First-principles data

Task: estimate the LDA result for NbPt₂SeTe₅ in P3m1.
Answer: DOS within ~0.2 eV of EF 0.553 states/eV per atom

Q: What does PET-OMat-S (machine-learned potential) give for Pt6GeSi2 in P-62m?
A: The mean atomic volume is 15.3 Å³/atom.

Task: estimate the LDA result for YAlN₂ in R3̄m.
Answer: mean atomic volume 11.0 Å³/atom

Q: What does PBEsol give for GeMoCSn in Pmm2?
A: The formation energy per atom is 0.65 eV/atom.

Q: What does PBE+D3(BJ) give for a sheet of CdBr₂ (keeping the HgBr₂ lattice)?
A: The CBM depth below vacuum is 3.70 eV.

Task: estimate the PBE+D3(BJ) result for NbW₃S₈ in Pmm2 ((010)-plane biaxial strain: -1%) (remark: doubtful).
Answer: DOS within ~0.4 eV of EF 0.234 states/eV per atom

Q: What does PBE give for cubic RbZnF₃ ((110)-plane biaxial strain: +2%)?
A: The me* is 0.42 m₀.

Task: estimate the r2SCAN result for Ca₂LaCP in P4mm ((001)-plane biaxial strain: -0.75%).
Answer: relative change in the (001) interplanar spacing 0.802 %

Task: estimate the PBEsol result for InGa2AlP4 in P-4m2 (+1.5% uniaxial strain along [001]).
Answer: avg. transverse strain εT -0.490 %

Q: What does PBE give for Ni₄GeSi₃ in R3 (+1% (0001) biaxial strain, out-of-plane dimension fixed)?
A: The DOS within ~0.2 eV of EF is 0.348 states/eV per atom.

Task: estimate the PBEsol result for PbSnO₃ in P4mm (remark: without LO-TO splitting).
Answer: ω_max(Γ) 645 cm^-1

Q: What does r2SCAN give for Li₃Mn₄CoO₈ in C2/m?
A: The magnetic moment per atom is 0.26 μ_B/atom.